DFT results

Task: estimate the r2SCAN meta-GGA result for Zr5Mn4Pt (space group P4/mmm).
Answer: plasma frequency 3.69 eV, rms Fermi velocity 2.95 ×10⁵ m/s, resistivity times mean free path 11.6 ×10⁻¹⁶ Ω m², lowest plasma frequency 1.47 eV, highest plasma frequency 4.40 eV and resistivity times mean free path along best axis 8.25 ×10⁻¹⁶ Ω m²

Task: estimate the r2SCAN meta-GGA result for FeTiSi (space group P-62m).
Answer: plasma frequency 2.32 eV, rms Fermi velocity 2.49 ×10⁵ m/s, resistivity times mean free path 24.0 ×10⁻¹⁶ Ω m², lowest plasma frequency 1.76 eV, highest plasma frequency 3.15 eV and resistivity times mean free path along best axis 13.7 ×10⁻¹⁶ Ω m²

Task: estimate the r2SCAN meta-GGA result for Sn2Al2Ca (space group P-3m1).
Answer: plasma frequency 2.00 eV, rms Fermi velocity 5.26 ×10⁵ m/s, resistivity times mean free path 67.5 ×10⁻¹⁶ Ω m², lowest plasma frequency 1.49 eV, highest plasma frequency 2.22 eV and resistivity times mean free path along best axis 57.3 ×10⁻¹⁶ Ω m²

Q: What does r2SCAN meta-GGA give for YAgAuZn (space group F-43m)?
A: The plasma frequency is 5.96 eV, the rms Fermi velocity is 7.04 ×10⁵ m/s and the resistivity times mean free path is 10.4 ×10⁻¹⁶ Ω m².

Task: estimate the r2SCAN meta-GGA result for Zn3AgCu (space group Pnma).
Answer: plasma frequency 8.06 eV, rms Fermi velocity 12.7 ×10⁵ m/s, resistivity times mean free path 9.99 ×10⁻¹⁶ Ω m², lowest plasma frequency 7.81 eV, highest plasma frequency 8.43 eV and resistivity times mean free path along best axis 9.27 ×10⁻¹⁶ Ω m²

Q: What does r2SCAN meta-GGA give for Au3Pt2La (space group P6/mmm)?
A: The plasma frequency is 3.63 eV, the rms Fermi velocity is 6.83 ×10⁵ m/s, the resistivity times mean free path is 27.2 ×10⁻¹⁶ Ω m², the lowest plasma frequency is 3.13 eV, the highest plasma frequency is 4.46 eV and the resistivity times mean free path along best axis is 19.2 ×10⁻¹⁶ Ω m².

Q: What does r2SCAN+rVV10 give for GaCoSr (space group P4/nmm)?
A: The plasma frequency is 2.66 eV, the rms Fermi velocity is 2.87 ×10⁵ m/s, the resistivity times mean free path is 21.8 ×10⁻¹⁶ Ω m², the lowest plasma frequency is 2.13 eV, the highest plasma frequency is 2.89 eV and the resistivity times mean free path along best axis is 18.2 ×10⁻¹⁶ Ω m².

Task: estimate the r2SCAN meta-GGA result for ZnRhRuTi (space group P4mm).
Answer: plasma frequency 4.61 eV, rms Fermi velocity 4.86 ×10⁵ m/s, resistivity times mean free path 12.2 ×10⁻¹⁶ Ω m², lowest plasma frequency 4.43 eV, highest plasma frequency 4.70 eV and resistivity times mean free path along best axis 11.8 ×10⁻¹⁶ Ω m²

Q: What does r2SCAN meta-GGA give for AgIr3Y4 (space group R-3m)?
A: The plasma frequency is 4.50 eV, the rms Fermi velocity is 5.86 ×10⁵ m/s, the resistivity times mean free path is 15.0 ×10⁻¹⁶ Ω m², the lowest plasma frequency is 4.49 eV, the highest plasma frequency is 4.53 eV and the resistivity times mean free path along best axis is 14.6 ×10⁻¹⁶ Ω m².

Q: What does r2SCAN meta-GGA give for MoIr3 (space group P63/mmc)?
A: The plasma frequency is 5.60 eV, the rms Fermi velocity is 5.50 ×10⁵ m/s, the resistivity times mean free path is 9.14 ×10⁻¹⁶ Ω m², the lowest plasma frequency is 5.50 eV, the highest plasma frequency is 5.80 eV and the resistivity times mean free path along best axis is 8.42 ×10⁻¹⁶ Ω m².

Q: What does r2SCAN meta-GGA give for In3Pd2Ru (space group P4/mmm)?
A: The plasma frequency is 5.41 eV, the rms Fermi velocity is 7.55 ×10⁵ m/s, the resistivity times mean free path is 13.1 ×10⁻¹⁶ Ω m², the lowest plasma frequency is 5.08 eV, the highest plasma frequency is 5.57 eV and the resistivity times mean free path along best axis is 12.2 ×10⁻¹⁶ Ω m².

Q: What does r2SCAN meta-GGA give for NiCoSc2 (space group P4/mmm)?
A: The plasma frequency is 5.26 eV, the rms Fermi velocity is 6.43 ×10⁵ m/s, the resistivity times mean free path is 11.6 ×10⁻¹⁶ Ω m², the lowest plasma frequency is 5.04 eV, the highest plasma frequency is 5.68 eV and the resistivity times mean free path along best axis is 9.49 ×10⁻¹⁶ Ω m².

Q: What does r2SCAN meta-GGA give for LiMgPd2Al2 (space group P-3m1)?
A: The plasma frequency is 5.96 eV, the rms Fermi velocity is 9.13 ×10⁵ m/s, the resistivity times mean free path is 13.1 ×10⁻¹⁶ Ω m², the lowest plasma frequency is 5.72 eV, the highest plasma frequency is 6.08 eV and the resistivity times mean free path along best axis is 12.8 ×10⁻¹⁶ Ω m².

Q: What does r2SCAN meta-GGA give for Ag2MgSc (space group P4/mmm)?
A: The plasma frequency is 5.61 eV, the rms Fermi velocity is 6.55 ×10⁵ m/s, the resistivity times mean free path is 10.7 ×10⁻¹⁶ Ω m², the lowest plasma frequency is 5.51 eV, the highest plasma frequency is 5.81 eV and the resistivity times mean free path along best axis is 9.11 ×10⁻¹⁶ Ω m².

Q: What does r2SCAN meta-GGA give for Cu3ZrHf (space group Cmcm)?
A: The plasma frequency is 3.22 eV, the rms Fermi velocity is 3.13 ×10⁵ m/s, the resistivity times mean free path is 16.1 ×10⁻¹⁶ Ω m², the lowest plasma frequency is 2.22 eV, the highest plasma frequency is 3.94 eV and the resistivity times mean free path along best axis is 10.8 ×10⁻¹⁶ Ω m².

Q: What does r2SCAN meta-GGA give for Rh2TaZr (space group Amm2)?
A: The plasma frequency is 4.08 eV, the rms Fermi velocity is 3.85 ×10⁵ m/s, the resistivity times mean free path is 12.6 ×10⁻¹⁶ Ω m², the lowest plasma frequency is 2.95 eV, the highest plasma frequency is 5.00 eV and the resistivity times mean free path along best axis is 8.88 ×10⁻¹⁶ Ω m².